Computed values

1. thermal ALD of Co on Co(0001) from Co(tmeda)Cl2, then AlH3(N(CH3)3), doses: 10 Pa for 2 s then 100 Pa for 10 s, with 5 s purges, tmeda: tetramethylethylenediamine: a mean-field microkinetic model on optB88-vdW//rev-vdW-DF2 (worse than guessing on published processes) (remark: this model missed its lab check; the model has no sink for the precursor's carbon, so any that stays limits growth; some by-products' volatility is assumed; saturation is unsure, as dense layers rebuild the surface; unlimited, CVD-like growth from an endless supply of gas, off the film's composition, with solid C favoured; the co-reactant alone keeps depositing its own metal) net number of Co atoms deposited per unit area per cycle at 300 °C 41 atoms/nm², net number of Co atoms deposited per unit area per cycle at 400 °C 40 atoms/nm²
2. thermally activated atomic layer deposition of CoSi$_{2}$ on (110)-oriented, Co/Si-terminated CoSi$_{2}$ via alternating pulses of Co(acac)2 (first) and SiH$_{3}$N(CH$_{3}$)$_{2}$ (second), doses: 10 Pa for 2 s then 100 Pa for 10 s, with 5 s purges, acac: acetylacetonate: a mean-field microkinetic model on RPBE//rev-vdW-DF2 (worse than guessing on published processes) (remark: this model missed its lab check; the model has no sink for the precursor's carbon, so any that stays limits growth; saturation is unsure, as dense layers rebuild the surface; no growth of CoSi2, with solid C favoured; that may be false, as this functional puts deposition too far uphill) net number of Co atoms deposited per unit area per cycle at 300 °C 0.00 atoms/nm², net number of Si atoms deposited per unit area per cycle at 300 °C 0.0061 atoms/nm², net number of Co atoms deposited per unit area per cycle at 400 °C 0.00 atoms/nm², net number of Si atoms deposited per unit area per cycle at 400 °C 0.0060 atoms/nm²